Computed values

According to HSE06, Fe on Ga's site next to interstitial F in wurtzite GaN (P63mc) (charge -1, spin 5/2, about Cs symmetry, nucleus: Ga with 4 N at 1.94 to 1.96 Å, 3.2 Å from the atom with the most spin, mean of 3 alike) (remark: the isotropic part lacks core polarization) has a ⁶⁹Ga isotropic hyperfine coupling of 6.77 MHz and an anisotropic part (A∥ − a_iso)/2 of the ⁶⁹Ga hyperfine interaction of 0.90 MHz. According to HSE06, C on As's site next to a vacancy of As in zinc-blende GaAs (F-43m) (charge +1, spin 1/2, about Cs symmetry, nucleus: Ga with 4 As at 2.45 to 2.48 Å, 4.0 Å from the atom with the most spin, mean of 2 alike) (remark: this charge is never the stable one; the isotropic part lacks core polarization) has a ⁶⁹Ga isotropic hyperfine coupling of 61.9 MHz and an anisotropic part (A∥ − a_iso)/2 of the ⁶⁹Ga hyperfine interaction of 3.67 MHz. At the PBEsol on HSE06 geometries level, the Mg–S complex (MgGa–SO) in beta-Ga2O3 (No. 12) (charge 0, spin 1/2, on the O site with 3 Ga at a mean 1.91 Å and the Ga site with 6 O at a mean 2.00 Å, about C1 symmetry, nucleus: Ga with 3 O at 1.81 to 1.83 Å and 1 S at 2.21 Å, 2.21 Å from the atom with the most spin) (remark: this charge is never the stable one; the isotropic part lacks core polarization) shows a ⁶⁹Ga isotropic hyperfine coupling of -40.7 MHz and an anisotropic part (A∥ − a_iso)/2 of the ⁶⁹Ga hyperfine interaction of -1.38 MHz.